Calculated properties

## CdSn4O5 (cadmium tin oxide) [I-4m2], fixed CdZn4O5 cell
MACE-MPA-0 (machine-learned potential) results
lowest zone-center optical phonon frequency (negative if imaginary): -191.3 cm^-1